First-principles data

formula; case; method; remark; result
vacuum-separated HfO2 (100) slab containing 8 cation planes and constructed from the tetragonal structure (space group P42/nmc); Miller indices referred to a 3.6 × 3.6 × 5.2 Å cell, 5 H2O adsorbed per 37 Å² surface cell on each side; LDA on r2SCAN+rVV10 geometries; "the same calculation in r2SCAN+rVV10 missed its lab check; it may have no barrier to the lower form; rough, as the bare film leaves this phase; only metastable"; energy change from the bare film (per H2O taken up, negative if favorable) -1.335 eV
Pca2_1 ZrO2 (011) slab in vacuum (8 cation layers); in-plane lattice biaxially strained by +1.5%, c is the polar axis, negative face decorated with H⁺ and positive face with OH⁻, each at 1 per 39 Å²; r2SCAN on r2SCAN+rVV10 geometries; "not checked against measurements; rough, as the bare film leaves this phase"; energy change from the bare film (per pair of charges put on the faces, taking up H2O, negative if favorable) -0.844 eV